Calculated properties

We ran DFT (LDA) on NbVO₄ (Cmmm) (m/n superlattice, m = 1, n = 1) and found that its near-Fermi-level density of states (DOS, window half-width ≈ 0.4 eV) is 0.562 states/eV per atom, its DOS spin polarization near EF is 72.11 % and its maximum atom-resolved spin moment is 1.185 μ_B.
When a 2D sheet of SnBiSbTe₄ (2L, θ = 180°, Te aligned over a deeper Te atom) is calculated with WC, the EA is 4.42 eV.
When Li₂AgBi (F4̄3m) is calculated with DFT-PBEsol, the enthalpy of formation is -0.38 eV atom⁻¹.
We ran PET-OMat-S (machine-learned potential) on Cu₂TlInSe₂S₂ (P4̄) (m/n superlattice, m = 2, n = 2) and found that its arithmetic mean of the Voigt and Reuss shear moduli is 20.88 GPa, its Young's modulus (Voigt–Reuss–Hill average) is 55.40 GPa, its Hill-averaged Poisson ratio is 0.327, its speed of sound (longitudinal, polycrystalline) is 3.754 km s⁻¹, its transverse acoustic velocity vT in polycrystalline form is 1.904 km s⁻¹ and its Debye temperature ΘD from the average sound velocity is 220.0 K.
When NaLiAl₂S₄ (P3m1) (m/n superlattice, m = 3, n = 3) is calculated with DFT-PBEsol (remark: doubtful: it includes the strain energy of another functional's geometry), the enthalpy of formation is -1.04 eV atom⁻¹.
When a 2D sheet of WS₂ (bilayer, parallel stacking, S over S) is calculated with PBE+D3(BJ), the EA is 3.85 eV.
When CoPt (L1_0, P4/mmm) is measured, the saturation moment per atom is 0.95 μB (sample only partially ordered, neutron diffraction). When CoPt (P4/nmm) (m/n superlattice, m = 2, n = 2) is calculated with DFT-PBE, the net spin moment is 1.07 Bohr magnetons per atom.
When WRuIr₂ (Pmm2) is calculated with rSCAN, the near-Fermi-level density of states (DOS, window half-width ≈ 0.4 eV) is 0.582 states/eV per atom.
When Sc2TaNbO8 (P2) (1 + 1 superlattice) is calculated with MACE-MPA-0 (machine-learned potential), the arithmetic mean of the Voigt and Reuss shear moduli is 65.41 GPa, the Young's modulus (Voigt–Reuss–Hill average) is 173.0 GPa, the highest zone-center phonon frequency of the computed cell is 789.7 cm^-1, the Hill-averaged Poisson ratio is 0.322, the speed of sound (longitudinal, polycrystalline) is 6.638 km s⁻¹ and the transverse acoustic velocity vT in polycrystalline form is 3.399 km s⁻¹.
When rock-salt CaSe is calculated with PBE+rVV10L, the me* is 0.39 mₑ.
When TaNbSeSTe₂ (P3m1) (m/n superlattice, m = 1, n = 1) is calculated with rev-vdW-DF2, the enthalpy of formation is -0.68 eV atom⁻¹.
We ran DFT-PBE on a 2D sheet of ZrSSe (bilayer, parallel stacking, Se over Se) and found that its EA is 5.30 eV.
When CsKNa₂Au₄ (Pmmm) (m/n superlattice, m = 3, n = 3) is calculated with DFT-PBE, the enthalpy of formation is -0.25 eV atom⁻¹.
When a sheet of WSSe is calculated with DFT-r2SCAN (remark: doubtful), the EA is 3.99 eV.
We ran WC on cubic perovskite MgAgF₃ and found that its computed Eg is 1.91 eV.
We ran PET-MAD-S 1.6 (machine-learned potential) on SnGeTeSe (Cm) (m/n superlattice, m = 4, n = 4) and found that its enthalpy of formation is -0.21 eV atom⁻¹.